Simulation summary

Li₅N (space group C2/m, No. 12) by r2SCAN → mean atomic volume 14 Å3/atom
ScNi4P2 (space group R-3m) by r2SCAN → mean atomic volume 12 Å3/atom
Fe4N3 (space group P-43m) by r2SCAN → mean atomic volume 11 Å3/atom
CsRb₂TlAt₄ (space group P4/mmm, No. 123) by r²SCAN+rVV10 → mean atomic volume 44 Å3/atom
NbMoMn3P5 (space group Pmc21), no spin by r²SCAN+rVV10 → mean atomic volume 13 Å3/atom
CrRu₄Ga₂Al (space group P4/mmm, No. 123) by r2SCAN → mean atomic volume 13 Å3/atom
Ta₂VN₅ (space group Pbca, No. 61) by r2SCAN → mean atomic volume 12 Å3/atom
MnScInAlO₆ (space group P3m1, No. 156) by r2SCAN → mean atomic volume 11 Å3/atom
Cs2Mn2InAsF6 (space group C2221) by r²SCANh → mean atomic volume 18 Å3/atom
Ag₃PdGaO₄ (space group P2₁/m, No. 11) by r2SCAN → mean atomic volume 13 Å3/atom
Ba₅TbTe₃ (space group Cm, No. 8) by r2SCAN → mean atomic volume 50 Å3/atom
ScInSb2 (space group P3m1) by r²SCAN+rVV10 → mean atomic volume 30 Å3/atom